Calculated properties

## Li4Sr3Ge2N6 [C2/m, no. 12]
HSEsol results
formation energy: -0.7 eV per atom

## UPdSb [P6_3/mmc, no. 194]
r2SCAN+rVV10 results
formation energy: -0.7 eV per atom

## V7O8 [P-1, no. 2]
r2SCAN+U results
formation energy: -2.3 eV per atom

## LiPrPtSn [Pnnm, no. 58]
r²SCAN results
formation energy: -0.8 eV per atom

## La4Rh3 [I-43d]
GGA-PBE results
formation energy: -0.7 eV per atom

## ZrTiCr2Ge2 [P-62m, no. 189]
r²SCAN results
formation energy: -0.5 eV per atom

## RbNiWCl6 [Pmma, no. 51]
r2SCAN+U+rVV10 results
formation energy: -1.2 eV per atom

## Hg4O3Br [P-1, no. 2]
r2SCAN+rVV10 results
formation energy: -0.4 eV per atom

## Cs2Ni(PO4)(OH) [P2_1/m, no. 11]
r²SCAN results
formation energy: -1.9 eV per atom

## SrHfO3 [Cmcm, no. 63]
r²SCAN results
formation energy: -3.5 eV per atom
observed: SrHfO3 (monoclinic): formation enthalpy = -1783.6 kJ/mol (298 K)

## MgAlBO4 [I-4, no. 82]
r²SCAN results
formation energy: -2.8 eV per atom

## Cs2RhS2 [Ibam, no. 72]
r2SCAN+rVV10 results
formation energy: -0.8 eV per atom

## LiBaP [P6_3/mmc, no. 194]
r2SCAN+rVV10 results
formation energy: -1.1 eV per atom

## Fe5V3O12 [C2, no. 5]
r2SCAN+U results
formation energy: -2.0 eV per atom

## KLaTc2O6 [R-3]
r2SCAN+rVV10 results
formation energy: -2.4 eV per atom

## Ir3Si [P4/mmm, no. 123]
r²SCAN results
formation energy: -0.2 eV per atom
observed: Ir3Si (I4/mcm): formation enthalpy = -36.7 kcal/mol (298 K)

## LuSBr [Pmmn]
optB86b-vdW results
formation energy: -2.0 eV per atom

## MoOs6Si [P-6m2]
r²SCAN results
formation energy: 0.1 eV per atom

## LiMgMn2S4 [P1, no. 1]
r²SCAN results
formation energy: -1.2 eV per atom

## Y3Zn11 [Immm, no. 71]
r²SCAN results
formation energy: -0.4 eV per atom

## KCuZnF6 [F-43m, no. 216]
r²SCAN results
formation energy: -2.3 eV per atom

## FeVOF6 [P2_1, no. 4]
r2SCAN+rVV10 results
formation energy: -2.8 eV per atom

## ZrMoGe [I4/mmm, no. 139]
r²SCAN results
formation energy: -0.6 eV per atom

## Zr2FeAl3 [Pmna, no. 53]
r²SCAN results
formation energy: -0.5 eV per atom

## NpGa6 [P4/nbm, no. 125]
GGA-PBE results
formation energy: -0.1 eV per atom

## rock-salt BeO
r²SCAN results
formation energy: -2.5 eV per atom
observed: BeO (P63mc): formation enthalpy = -143.1 kcal/mol, or -3.103 eV/atom (298 K)

## InOF [Pbcm, no. 57]
r²SCAN results
formation energy: -2.3 eV per atom

## V2N [Pmmn, no. 59]
r2SCAN+D3 results
formation energy: -1.0 eV per atom
observed: V2N (P-31m): formation enthalpy = -264.5 kJ/mol (298 K)

## Ca2FeMoO6 [P21/c]
r²SCAN results
formation energy: -2.6 eV per atom

## CsFeTaTe4 [I-4, no. 82]
r²SCAN results
formation energy: -0.5 eV per atom

## Zr3TiCu2 [P4mm]
r²SCAN results
formation energy: -0.1 eV per atom

## BaSeS [P4/mbm, no. 127]
r²SCAN results
formation energy: -1.6 eV per atom